First-principles data

Sn at the (10-11)[1-210] symmetric tilt grain boundary in hcp Ru (substituting for Ru, 2.53 solute atoms per nm²) was studied in r2SCAN, where its d_min(Sn-Ru) equals 2.65 Å, its Bader charge qB of the Sn impurity equals 0.64 e and its additional expansion perpendicular to the boundary plane vs. the clean boundary equals 0.10 Å.